r²SCAN+rVV10 predicts that LaY3As4 (space group Cmmm) (remark: metallic, and in good metals electrons carry most of the heat) has a ratio of bulk to shear moduli (K/G) of 1.49, a longitudinal sound velocity of 5.16 km s⁻¹, a transverse sound velocity of 3.07 km s⁻¹, an average sound velocity of 3.40 km s⁻¹, a characteristic Debye temperature Θ of 343 K and a minimum lattice thermal conductivity κ_min of 0.72 W/(m·K).